DFT results

wurtzite AlN with Lu on 8.33% of the cation sites, (0001) film at +2% biaxial strain, one quasi-random Al44Lu4N48 cell, single domain | PBEsol (remark: not checked against measurements) | 33 component of the piezoelectric stress tensor e 2.27 C/m² | 31 component of the piezoelectric stress tensor e -0.60 C/m² | 15 component of the piezoelectric stress tensor e -0.20 C/m² | effective e31 of a clamped film -1.60 C/m²
gas-phase dissociation GeCl3(acac)⁻ → GeCl3 + acac⁻, acac: acetylacetonato | ωB97M-V//ωB97X-D3(BJ) (remark: not checked against measurements) | fragmentation energy at 0 K 1.68 eV
α-trisilicon tetranitride, As at the N position, on the 6c site with 3 Si neighbours at a mean 1.73 Å | r2SCAN with HSE06 band edges | 0–0 transition energy for electron capture starting from charge state +1 4.77 eV | structural relaxation energy after a defect of charge +1 captures an electron 0.78 eV | mean phonon energy ħω for electron capture at q = +1 79 meV | lower bound on the Huang–Rhys factor S for electron capture in charge state +1 9.9 | classical NMP barrier (e⁻ capture, initial charge state +1) 5.07 eV | spectral width of the emission at room temperature (e⁻ capture, initial q = +1) 0.61 eV
rutile TiO2, (111) film strained 50% of the way to the lattice of RhO2, space group C2/m, the ideal rutile cell's axes a ≤ b | r2SCAN+rVV10 (remark: this method missed its lab check; its symmetry isn't settled; r2SCAN+rVV10 missed a lab check of how strain shifts anatase's soft mode; undoped rutile TiO2 comes out much too soft) | a-axis soft-mode frequency 86 1/cm | b-axis soft-mode frequency 86 1/cm | soft TO mode frequency for E ∥ c 76 1/cm | a-axis soft-mode contribution normalized to the a-axis ionic dielectric constant 0.21 | fraction of the b-axis ionic permittivity due to the soft mode 0.21 | relative contribution of the soft mode to the lattice dielectric constant along c 0.45
Si2H6(ads) → SiH3SiH2(ads) + H(ads) on MoSi2(112) (tetragonal, Si termination, O precoverage 12.1 nm⁻²), 1.24 nm² cell | optB88-vdW//rev-vdW-DF2 (remark: not checked against measurements; the surface itself rearranges; the layer has a lower arrangement that the search missed; may include a further rebuilding of the surface) | reaction energy with each species adsorbed separately -0.09 eV
decomposition of surface-bound PF2O to surface-bound PFO and fluorine adatom on Rh(211) | optB88-vdW//rev-vdW-DF2 (remark: not checked against measurements) | reaction energy with each species adsorbed separately 0.03 eV
Y in place of Hf paired with a vacancy of O at the 180° domain wall on (100) in polar orthorhombic (Pca21) HfO2, with the tetragonal pattern reversed and the polar layers in register, charge +1, defect at (0, 0, 0) and (0.25, -0.25, -0.25) of the non-polar parent's cell, 3-fold O site, one defect per 51 Å² of wall | r2SCAN on r2SCAN+rVV10 geometries (remark: not checked against measurements; the defect changes its form as the wall passes; a layer can be half reversed, so the wall's places are only nominal; the wall slides freely from some places; the wall is held partway through a step, so it depends on the defects' spacing; uncorrected for its images' field, which can attract the wall) | trapping energy of the defect at the domain wall, positive if attractive 1.008 eV
TaF4(a) → TaF3(a) + F(a) on the Si-terminated (10-12) face of TaSi2 | rev-vdW-DF2 (remark: the barrier may be far too high, as the path may not begin at the reactant's lowest pose) | stretched Ta-F bond length in the TS geometry (bond breaking) 2.72 angstrom | abs(ν_imag) at the TS, rigid slab 46 1/cm | net QTAIM charge on the adsorbate in the transition state -0.84 e | ZPVE correction to the forward barrier height -0.02 eV
amorphous InGaZnO4, O atom (bonded to 2 In and 1 Ga; 3.55 Å from the defect) at an O vacancy holding one H (charge -1; as H on metal; the missing O was bonded to 2 In and 2 Zn; nearest metals In at 2.0 Å, Zn at 2.0 Å, In at 2.5 Å, Zn at 2.8 Å and Ga at 3.6 Å) | r2SCAN (remark: not checked against measurements; a learned potential made the glass; it may ionize in a larger cell; metals trap two of the electrons, and in HSE06 such forms are almost never as stable as charge +1; without the cell's charged background, about 0.2 eV higher per unit of positive charge; with the core hole its sign may differ) | initial-state O 1s core-level binding energy shift relative to the O average in the defect-free film 0.26 eV | initial-state contribution to the O 1s binding energy shift, referenced to the same atom with no defect present 0.06 eV
m-zirconium(IV) oxide, C at the O position, charge +3, at a 3-fold site of O, C1 symmetry, atom: the defect's C, with 2 O and 3 Zr as neighbours | r2SCAN | ω_E (stiffest axis, all other atoms clamped) 843 1/cm | middle principal Einstein frequency of the atom with the rest of the lattice held fixed 793 1/cm | Einstein-oscillator wavenumber ν̃_E for one atom vibrating along its axis of smallest force constant in an otherwise rigid lattice 462 1/cm
aqueous conversion of [In(NH2OH)3(H2O)3]³⁺ (octahedral, singlet, ligand bound by 3 O on N, protonated at amine N ×3) to [In(NH2OH)3(H2O)4]³⁺ (pentagonal bipyramidal, singlet, ligand bound by 3 O on N, protonated at amine N ×3), balanced by liquid water; ligand, in any protonation state: hydroxylamine | ωB97M-V/SMD//B3LYP-D4 with no outer waters (remark: not checked against measurements) | standard Gibbs free energy change at 25 °C 15.3 kJ mol⁻¹
AlN (wurtzite), Ca content 8.33% and Si content 8.33% of cation sites, (0001) film at -3% biaxial strain, one quasi-random Al40Ca4Si4N48 cell, uniform polarization reversal through the layered hexagonal structure | HSE06 on r2SCAN+rVV10 geometries (remark: not checked against measurements) | barrier height for polarization switching 686.3 meV per formula unit
AbBcA BaCcB → AbBcA CbAaC sliding pathway of bilayer α-In2Se3 with its four-coordinate sides on the outside, at -4% biaxial strain, sites lettered from the bottom, anions in capitals | r2SCAN+rVV10 (remark: not checked against measurements) | magnitude of the electrostatic potential step across a lone α-In2Se3 layer on this lattice 1.411 V | monolayer 2D elastic constant C11 96.7 N/m | monolayer 2D elastic constant C12 43.3 N/m
gas-phase ligand exchange Al(CH3CH(CH3)O)(CH3)2 + AlH3 → AlH(CH3CH(CH3)O)(CH3) + AlH2(CH3) | r2SCAN-D4//ωB97X-D3(BJ) (remark: not checked against measurements) | ΔH_rxn at 298 K -0.4 kJ mol⁻¹
gaseous Rh(acac)(C2H4), name: (acetylacetonato)(ethylene)rhodium | B2GP-PLYP-D3(BJ)//ωB97X-D3(BJ) (remark: not checked against measurements) | IE_v 7.31 eV | adiabatic IE 7.16 eV | vertical EA 0.69 eV | adiabatic electron affinity EA_ad 0.96 eV | vertical photodetachment energy of the anion 1.83 eV
germanium (Ge), substitutional Se, neutral | PBEsol (remark: rough, as its electronic state depends on the k-points; the host's gap nearly or wholly closes in this functional; the force constants are rough) | minimum principal value of the onsite force-constant tensor Φ_ii of the selenium atom 5.3 eV/Å² | middle eigenvalue of the on-site force-constant matrix of Se 5.3 eV/Å² | on-site spring constant k_max of selenium in the direction of greatest stiffness 6.4 eV/Å²
decomposition of surface-bound Ru(C2H5)F4 to surface-bound Ru(C2H4)F4 and hydrogen adatom on Ru(0001) | RPBE//rev-vdW-DF2 | reaction barrier measured from the adsorbed reactant 0.96 eV
H-precovered GaN(0001), reaction site excepted, reaction NH3(g) + CH3* → NH2* + CH4(g) (exchange with a surface group; the molecule's H atom bonds to the surface group's C atom, and the rest of the molecule stays on the surface) at a surface Ga atom, H on three top atoms in four, a neighbouring Ga bears H, 1.05 nm² cell | r2SCAN+rVV10 | zero-point energy correction to the activation energy from the adsorbed state -0.17 eV | ZPE correction to the transition state energy, referenced to the separated reactants -0.02 eV | zero-point energy correction to the adsorption energy before reaction 0.15 eV | ZPE correction to the reaction energy, separated reactants → separated products 0.05 eV
a-GaZnO (Ga:Zn = 5:1), O atom (bonded to 3 Ga at 1.86 to 1.92 Å) (the 2nd highest in coupling of 3 such), defect-free, quenched sample 2 | LAK on r2SCAN geometries (remark: such values missed their lab check; a learned potential made the glass) | nuclear quadrupole coupling constant C_Q of ¹⁷O 4.90 MHz
titanium monosilicide (TiSi) (No. 62), N interstitial | RPBE + defect scattering theory (remark: not checked against measurements; only the initial slope, as a whole at.% may add far less) | isotropic average of the dilute-limit defect resistivity per at.% 76.4 μΩ cm per at.%
Si0.75Ge0.25 (001) 2x1, clean, fully strained to Si, in-plane strain −1.0%, reaction SiH3CH3(g) → SiH2CH3* + H* (dissociative adsorption) at the two atoms of one dimer (bare Si and bare Si), 2.36 nm² cell | r2SCAN+rVV10 (remark: one random arrangement of the alloy) | Si-Si bond length of the newly formed bond in the product 2.34 angstrom | H-Si bond length of the newly formed bond in the product 1.49 angstrom
a-Al2O3 (7.2 OH/nm²), tricarbonyl(trimethylenemethane)ruthenium adsorbed on a full inhibitor layer of ethanol (bound by EtOH + OH* → C2H5O* + H2O; 5.4 per nm²), 1.11 nm² cell | transition-state theory on ωB97M-V//r2SCAN+rVV10 (remark: not checked against measurements; one patch of a glass that a learned potential made; the slab has a lower form; with estimated vibrations) | log10 of the rate coefficient for molecular desorption in s⁻¹ at 150 °C 11.1 | log10 of the rate coefficient for molecular desorption in s⁻¹ at 250 °C 12.3
monolayer of MoS2, one impact of a neutral 25 eV He atom, incident along the normal, on a line that passes 1.44 Å from S at the top and 1.89 Å from S at the top, slab at 0 K, at the moment of the greatest force on the projectile | r2SCAN molecular dynamics (remark: one trajectory, not a mean) | net force on the projectile 7.4 eV/Å | distance between the projectile and the nearest S atom 1.52 angstrom | projectile depth coordinate measured from the host's highest atom (positive into the solid) -0.24 angstrom | kinetic energy of the projectile 19.92 eV
gas-phase reaction PEt2 → PEt + Et | a collision-limit estimate on ωB97M(2)//PBE0-D3(BJ) (remark: not checked against measurements) | common logarithm of an upper bound on the high-pressure-limit rate constant in s⁻¹ at 200 °C -10.8 | common logarithm of an upper bound on the high-pressure-limit rate constant in s⁻¹ at 300 °C -5.4 | common logarithm of an upper bound on the high-pressure-limit rate constant in s⁻¹ at 400 °C -1.6
gaseous SnEtCl2, name: dichloro(ethyl)tin | ωB97X-D3(BJ) | net atomic charge of tin in the Hirshfeld scheme 0.46 e | ethyl ligand charge (Hirshfeld) -0.01 e | Hirshfeld charge per Cl atom -0.22 e | Hirshfeld ρ_s(Sn) 0.59 | Hirshfeld spin on the Et ligand 0.24 | Hirshfeld ρ_s per Cl atom 0.08
1H-WS2 monolayer, free-standing, with two side-by-side S vacancies in the upper S plane and one W atom | rev-vdW-DF2 on r2SCAN+rVV10 geometries (remark: the same calculation in r2SCAN+rVV10 missed its lab check) | binding energy at the global-minimum site with respect to the free atom, positive if bound 5.90 eV | E_TS − E_free atom for penetration through the sheet -2.54 eV | energy at the most stable site relative to an adatom on the pristine sheet -4.28 eV | E_TS for penetration vs. adatom on the pristine sheet -0.92 eV
wurtzite AlN with Mg on 16.7% of the cation sites and Si on 16.7% of the cation sites, (0001) film at -3% biaxial strain, one quasi-random Al32Mg8Si8N48 cell | r2SCAN+rVV10 | mean Born effective charge of nitrogen at right angles to the c axis -2.51 e | mean BEC of N along c -2.64 e
gas-phase dissociative electron attachment e⁻ + Rh(acac)(C2H4) → Rh(acac)⁻ + C2H4, acac: acetylacetonato | ωB97M-V//ωB97X-D3(BJ) (remark: not checked against measurements; a ground state's spin is unsure; spin-contaminated) | E_th (thermochemical, 0 K) 1.20 eV
Al(C2H5)2(dmap) adsorbed on Al-terminated θ-CuAl2(001), dmap: 1-dimethylamino-2-propoxide | detailed balance with unit sticking on rev-vdW-DF2 (remark: this method missed its lab check on binding energies) | log10 of the rate constant for desorption in s⁻¹ at 200 °C 0.4 | log10 of the rate constant for desorption in s⁻¹ at 300 °C 3.6 | log10 of the rate constant for desorption in s⁻¹ at 400 °C 5.8
germanium-alloyed rutile TiO2 containing 1 Ge in place of Ti per 8 formula units, (110) film clamped to the lattice of MoO2, space group Cm, the ideal rutile cell's axes a ≤ b | r2SCAN+rVV10 (remark: not checked against measurements; for one orientation of the dopants) | lattice parameter along the a axis 4.730 angstrom | b lattice parameter 4.730 angstrom | lattice parameter c 2.781 angstrom | formula-unit volume 31.06 Å^3 | largest deviation of α, β or γ from 90° 2.7 °
F_i in a-In-Zn-O (In:Zn = 1:2), at a site where it rests at charge -1 as a fluoride ion, with F bonded to In at 2.23 Å, Zn at 2.32 Å, In at 2.53 Å, In at 2.56 Å, Fermi level at the conduction band minimum, against ½F2 | DD-PBE0 (remark: a learned potential made the glass; not checked against measurements; one site in one model) | energy of formation for charge state -1 -3.24 eV
Ti-N scission by H2PO4⁻ at an oxidized Ti nitride surface (aqueous, cluster model Ti(OH)3-NHTi(OH)3), 3 further explicit waters, etchant at 1 mol/L, a path on which the metal first binds the new group | LC-ωPBE-D3(BJ)/SMD//B3LYP-D4 (remark: this method missed its lab check; includes the metal's uptake of water; the metal may hold too few waters; forms with a further bridge, which can be much lower, were left out) | Gibbs free energy of the reactant complex relative to the separated reactants at 25 °C -7.1 kJ mol⁻¹ | relative Gibbs energy of TS1 (Ti-O formation, 25 °C, separated reactants taken as zero) -7.8 kJ mol⁻¹ | ΔG(INT) relative to isolated reactants (bond unbroken, new metal-bound group other than H₂O, T = 25 °C) -60.3 kJ mol⁻¹ | free energy of the second transition state (Ti–N bond breaking) relative to the isolated reactants at 25 °C -20.2 kJ mol⁻¹ | Gibbs free energy of the product complex relative to the separated reactants at 25 °C -84.5 kJ mol⁻¹